DFT results

TaS2, free-standing 2D crystal by PBE+D3(BJ) => work function Φ 5.0 eV
CdSiSeTe2, free-standing 2D crystal by DFT-LDA (remark: doubtful) => work function Φ 4.9 eV
HgGeSe2, free-standing 2D crystal, two layers, turned 180°, Se over a hollow by HSE06 hybrid DFT (remark: doubtful: this k-mesh is coarse for a metal) => work function Φ 5.8 eV
VTeSe, free-standing 2D crystal, two layers, turned 180°, Se over V by vdW-DF (remark: doubtful) => work function Φ 4.8 eV
GaCBr, free-standing 2D crystal, two layers, parallel, Br over C by PBE+D3(BJ)+SOC => work function Φ 5.5 eV
MoSTe, free-standing 2D crystal, two layers, turned 180°, S over Te by PBE+D3(BJ) (remark: doubtful) => work function Φ 3.3 eV
B2CTe, free-standing 2D crystal, two layers, turned 180°, B over Te by DFT-LDA (remark: doubtful) => work function Φ 3.2 eV
BeSiCS, free-standing 2D crystal, two layers, turned 180°, S over C by r2SCAN meta-GGA (remark: doubtful) => work function Φ 5.0 eV